Calculated properties

r2SCAN meta-GGA predicts that layered perovskite NaLaTiO4 has a static relative permittivity of 25. DFT (PBEsol) predicts that hexagonal ScTlSe2 (P63/mmc) (remark: doubtful) has a static relative permittivity of 27. DFT (PBEsol) predicts that rhombohedral Mg2CdZn2Se5 (R3m) (+1.5% biaxial strain in the (0001) plane, other dimensions held) (remark: doubtful) has a static relative permittivity of 10. DFT (PBEsol) predicts that RbC (P-62m) has a static relative permittivity of 9. DFT (PBEsol) predicts that tetragonal CsNaOsO4 (I-4) (-1% biaxial strain in the (100) plane) (remark: doubtful) has a static relative permittivity of 5. r2SCAN meta-GGA predicts that monoclinic Rb2AuCuSe2 (C2/m) has a static relative permittivity of 7. DFT (PBEsol) predicts that tetragonal AgPbTeF (P4/nmm) (at 6 GPa) has a static relative permittivity of 37. r2SCAN meta-GGA gives hexagonal LuCuO2 (P63/mmc) a static relative permittivity of 10. DFT (PBEsol) gives orthorhombic BaCaPt2O6 (Amm2) (remark: doubtful) a static relative permittivity of 15. DFT (PBEsol) predicts that Mg2Ag4Si2SeS7 (Pm) has a static relative permittivity of 9. DFT (PBEsol) predicts that monoclinic Mg3AsBr3 (Pm) has a static relative permittivity of 7. r2SCAN+D3(BJ) gives rhombohedral CaBi2ZrO6 (R3) (at 4.5 GPa) a static relative permittivity of 37.